Calculated properties

With scalar-relativistic PBE0, we obtain for an isolated neutral Sr–W atom pair (lowest electronic state found, spin-unrestricted) (remark: unlike r2SCAN's) a N$_α$ − N$_β$ at R = 1.5 Å of 2, a N$_α$ − N$_β$ at R = 1.6 Å of 2 and a N$_α$ − N$_β$ at R = 1.8 Å of 2. With scalar-relativistic r2SCAN, we obtain for an isolated neutral K–Sr atom pair (lowest electronic state found, spin-unrestricted) a N$_α$ − N$_β$ at R = 0.25 Å of 1, a N$_α$ − N$_β$ at R = 0.3 Å of 1, a N$_α$ − N$_β$ at R = 0.35 Å of 1, a N$_α$ − N$_β$ at R = 0.4 Å of 1, a N$_α$ − N$_β$ at R = 0.45 Å of 1 and a N$_α$ − N$_β$ at R = 0.5 Å of 1. With scalar-relativistic MP2, we obtain for an isolated neutral Se–Re atom pair (lowest electronic state found, spin-unrestricted) (remark: unlike r2SCAN's) a N$_α$ − N$_β$ at R = 1.8 Å of 1. Calculations on an isolated pair of neutral Na and Al atoms (lowest electronic state found, spin-unrestricted) with scalar-relativistic r2SCAN yield a N$_α$ − N$_β$ at R = 1.4 Å of 2, a N$_α$ − N$_β$ at R = 1.5 Å of 2, a N$_α$ − N$_β$ at R = 1.6 Å of 2, a N$_α$ − N$_β$ at R = 1.8 Å of 2, a N$_α$ − N$_β$ at R = 2 Å of 2 and a N$_α$ − N$_β$ at R = 2.2 Å of 2. Calculations on an isolated pair of neutral Sr and Ba atoms (lowest electronic state found, spin-unrestricted) with scalar-relativistic r2SCAN yield a N$_α$ − N$_β$ at R = 0.35 Å of 2, a N$_α$ − N$_β$ at R = 0.4 Å of 2, a N$_α$ − N$_β$ at R = 0.45 Å of 2, a N$_α$ − N$_β$ at R = 0.5 Å of 2, a N$_α$ − N$_β$ at R = 0.7 Å of 2 and a N$_α$ − N$_β$ at R = 0.8 Å of 0.00. Calculations on an isolated pair of neutral F and Se atoms (lowest electronic state found, spin-unrestricted) with scalar-relativistic r2SCAN yield a N$_α$ − N$_β$ at R = 1 Å of 1, a N$_α$ − N$_β$ at R = 1.1 Å of 1, a N$_α$ − N$_β$ at R = 1.2 Å of 1, a N$_α$ − N$_β$ at R = 1.3 Å of 1, a N$_α$ − N$_β$ at R = 1.4 Å of 1 and a N$_α$ − N$_β$ at R = 1.5 Å of 1. With scalar-relativistic PBE0, we obtain for an isolated neutral As–Xe atom pair (lowest electronic state found, spin-unrestricted) (remark: unlike r2SCAN's) a N$_α$ − N$_β$ at R = 0.5 Å of 3 and a N$_α$ − N$_β$ at R = 2.6 Å of 1. With scalar-relativistic r2SCAN, we obtain for an isolated neutral Mn–Hg atom pair (lowest electronic state found, spin-unrestricted) a N$_α$ − N$_β$ at R = 0.3 Å of 1, a N$_α$ − N$_β$ at R = 0.35 Å of 1, a N$_α$ − N$_β$ at R = 0.4 Å of 1, a N$_α$ − N$_β$ at R = 0.45 Å of 1, a N$_α$ − N$_β$ at R = 0.5 Å of 1 and a N$_α$ − N$_β$ at R = 0.6 Å of 3. With scalar-relativistic r2SCAN, we obtain for an isolated pair of neutral Cl and Tc atoms (lowest electronic state found, spin-unrestricted) a N$_α$ − N$_β$ at R = 0.25 Å of 4, a N$_α$ − N$_β$ at R = 0.3 Å of 4, a N$_α$ − N$_β$ at R = 0.35 Å of 2, a N$_α$ − N$_β$ at R = 0.4 Å of 2, a N$_α$ − N$_β$ at R = 0.45 Å of 2 and a N$_α$ − N$_β$ at R = 0.5 Å of 2. With scalar-relativistic ωB97M-V, we obtain for an isolated neutral C–Tc atom pair (lowest electronic state found, spin-unrestricted) (remark: unlike r2SCAN's) a N$_α$ − N$_β$ at R = 1.3 Å of 1 and a N$_α$ − N$_β$ at R = 1.4 Å of 1. With scalar-relativistic CCSD(T), we obtain for an isolated neutral Y–Tl atom pair (lowest electronic state found, spin-unrestricted) (remark: unlike r2SCAN's) a N$_α$ − N$_β$ at R = 0.7 Å of 0.00, a N$_α$ − N$_β$ at R = 1.2 Å of 0.00, a N$_α$ − N$_β$ at R = 1.3 Å of 0.00 and a N$_α$ − N$_β$ at R = 1.4 Å of 0.00. Calculations on an isolated neutral Ca–Pb atom pair (lowest electronic state found, spin-unrestricted) with scalar-relativistic r2SCAN yield a N$_α$ − N$_β$ at R = 0.3 Å of 2, a N$_α$ − N$_β$ at R = 0.35 Å of 2, a N$_α$ − N$_β$ at R = 0.4 Å of 2, a N$_α$ − N$_β$ at R = 0.45 Å of 2, a N$_α$ − N$_β$ at R = 0.5 Å of 2 and a N$_α$ − N$_β$ at R = 0.6 Å of 2. With scalar-relativistic r2SCAN, we obtain for an isolated neutral B–C atom pair (lowest electronic state found, spin-unrestricted) a N$_α$ − N$_β$ at R = 0.05 Å of 1, a N$_α$ − N$_β$ at R = 0.07 Å of 1, a N$_α$ − N$_β$ at R = 0.1 Å of 1, a N$_α$ − N$_β$ at R = 0.125 Å of 1, a N$_α$ − N$_β$ at R = 0.15 Å of 1 and a N$_α$ − N$_β$ at R = 0.2 Å of 1. With scalar-relativistic PBE0, we obtain for an isolated neutral Ni–As atom pair (lowest electronic state found, spin-unrestricted) (remark: unlike r2SCAN's) a N$_α$ − N$_β$ at R = 0.45 Å of 1, a N$_α$ − N$_β$ at R = 1.4 Å of 3 and a N$_α$ − N$_β$ at R = 1.8 Å of 3. With scalar-relativistic LDA, we obtain for an isolated pair of neutral Rb and W atoms (lowest electronic state found, spin-unrestricted) (remark: unlike r2SCAN's) a N$_α$ − N$_β$ at R = 0.35 Å of 1 and a N$_α$ − N$_β$ at R = 1.8 Å of 3. Calculations on an isolated pair of neutral P and La atoms (lowest electronic state found, spin-unrestricted) with scalar-relativistic r2SCAN yield a N$_α$ − N$_β$ at R = 0.7 Å of 2, a N$_α$ − N$_β$ at R = 0.8 Å of 2, a N$_α$ − N$_β$ at R = 0.9 Å of 2, a N$_α$ − N$_β$ at R = 1 Å of 2, a N$_α$ − N$_β$ at R = 1.1 Å of 2 and a N$_α$ − N$_β$ at R = 1.2 Å of 2. With scalar-relativistic r2SCAN, we obtain for an isolated neutral Ne–Os atom pair (lowest electronic state found, spin-unrestricted) a N$_α$ − N$_β$ at R = 0.25 Å of 0.00, a N$_α$ − N$_β$ at R = 0.3 Å of 2, a N$_α$ − N$_β$ at R = 0.35 Å of 2, a N$_α$ − N$_β$ at R = 0.4 Å of 2, a N$_α$ − N$_β$ at R = 0.45 Å of 2 and a N$_α$ − N$_β$ at R = 0.5 Å of 2. With scalar-relativistic r2SCAN, we obtain for an isolated neutral Zr–Sb atom pair (lowest electronic state found, spin-unrestricted) a N$_α$ − N$_β$ at R = 0.35 Å of 3, a N$_α$ − N$_β$ at R = 0.4 Å of 1, a N$_α$ − N$_β$ at R = 0.45 Å of 1, a N$_α$ − N$_β$ at R = 0.5 Å of 5, a N$_α$ − N$_β$ at R = 0.6 Å of 1 and a N$_α$ − N$_β$ at R = 0.7 Å of 1. With scalar-relativistic r2SCAN, we obtain for an isolated neutral O–Rb atom pair (lowest electronic state found, spin-unrestricted) a N$_α$ − N$_β$ at R = 0.45 Å of 1, a N$_α$ − N$_β$ at R = 0.5 Å of 1, a N$_α$ − N$_β$ at R = 0.6 Å of 1, a N$_α$ − N$_β$ at R = 0.7 Å of 1, a N$_α$ − N$_β$ at R = 0.8 Å of 1 and a N$_α$ − N$_β$ at R = 0.9 Å of 1. Calculations on an isolated neutral Ne–Na atom pair (lowest electronic state found, spin-unrestricted) with scalar-relativistic LDA (remark: unlike r2SCAN's) yield a N$_α$ − N$_β$ at R = 0.45 Å of 1 and a N$_α$ − N$_β$ at R = 0.5 Å of 1. Calculations on an isolated neutral Ar–Cd atom pair (lowest electronic state found, spin-unrestricted) with scalar-relativistic r2SCAN (remark: the basis may hold a barely bound electron too tightly; spin-contaminated, so the true ground state's may differ) yield a N$_α$ − N$_β$ at R = 0.45 Å of 0.00. Calculations on an isolated neutral Si–Nb atom pair (lowest electronic state found, spin-unrestricted) with scalar-relativistic r2SCAN yield a N$_α$ − N$_β$ at R = 1.8 Å of 3 and a N$_α$ − N$_β$ at R = 2 Å of 3. With scalar-relativistic Hartree-Fock, we obtain for an isolated neutral Al–Zr atom pair (lowest electronic state found, spin-unrestricted) (remark: unlike r2SCAN's) a N$_α$ − N$_β$ at R = 0.45 Å of 3, a N$_α$ − N$_β$ at R = 0.6 Å of 3, a N$_α$ − N$_β$ at R = 0.7 Å of 3, a N$_α$ − N$_β$ at R = 1 Å of 5, a N$_α$ − N$_β$ at R = 1.1 Å of 5 and a N$_α$ − N$_β$ at R = 1.8 Å of 5. Calculations on an isolated neutral Sn–W atom pair (lowest electronic state found, spin-unrestricted) with scalar-relativistic r2SCAN yield a N$_α$ − N$_β$ at R = 0.4 Å of 4, a N$_α$ − N$_β$ at R = 0.45 Å of 2, a N$_α$ − N$_β$ at R = 0.6 Å of 0.00, a N$_α$ − N$_β$ at R = 0.7 Å of 0.00, a N$_α$ − N$_β$ at R = 0.8 Å of 0.00 and a N$_α$ − N$_β$ at R = 0.9 Å of 0.00. With scalar-relativistic r2SCAN, we obtain for an isolated neutral H–Zn atom pair (lowest electronic state found, spin-unrestricted) a N$_α$ − N$_β$ at R = 1.2 Å of 1, a N$_α$ − N$_β$ at R = 1.3 Å of 1 and a N$_α$ − N$_β$ at R = 1.4 Å of 1. Calculations on an isolated neutral Li–Cd atom pair (lowest electronic state found, spin-unrestricted) with scalar-relativistic r2SCAN yield a N$_α$ − N$_β$ at R = 2.4 Å of 1 and a N$_α$ − N$_β$ at R = 2.6 Å of 1. Calculations on an isolated pair of neutral Ar and Bi atoms (lowest electronic state found, spin-unrestricted) with scalar-relativistic ωB97M-V (remark: unlike r2SCAN's) yield a N$_α$ − N$_β$ at R = 0.5 Å of 1. Calculations on an isolated neutral P–Co atom pair (lowest electronic state found, spin-unrestricted) with scalar-relativistic r2SCAN yield a N$_α$ − N$_β$ at R = 1.8 Å of 4 and a N$_α$ − N$_β$ at R = 2 Å of 4. Calculations on an isolated neutral Cu–Kr atom pair (lowest electronic state found, spin-unrestricted) with scalar-relativistic r2SCAN yield a N$_α$ − N$_β$ at R = 0.25 Å of 1, a N$_α$ − N$_β$ at R = 0.3 Å of 1, a N$_α$ − N$_β$ at R = 0.35 Å of 1, a N$_α$ − N$_β$ at R = 0.4 Å of 1, a N$_α$ − N$_β$ at R = 0.45 Å of 3 and a N$_α$ − N$_β$ at R = 0.5 Å of 1. Calculations on an isolated neutral Sc–Re atom pair (lowest electronic state found, spin-unrestricted) with scalar-relativistic Hartree-Fock (remark: unlike r2SCAN's) yield a N$_α$ − N$_β$ at R = 0.3 Å of 0.00, a N$_α$ − N$_β$ at R = 1.4 Å of 2, a N$_α$ − N$_β$ at R = 1.5 Å of 2, a N$_α$ − N$_β$ at R = 1.8 Å of 4 and a N$_α$ − N$_β$ at R = 2 Å of 4. Calculations on an isolated neutral Si–Mo atom pair (lowest electronic state found, spin-unrestricted) with scalar-relativistic CCSD(T) (remark: unlike r2SCAN's) yield a N$_α$ − N$_β$ at R = 0.25 Å of 0.00, a N$_α$ − N$_β$ at R = 0.3 Å of 0.00, a N$_α$ − N$_β$ at R = 0.35 Å of 0.00 and a N$_α$ − N$_β$ at R = 1.8 Å of 2. With scalar-relativistic r2SCAN, we obtain for an isolated neutral K–Re atom pair (lowest electronic state found, spin-unrestricted) a N$_α$ − N$_β$ at R = 2.8 Å of 4.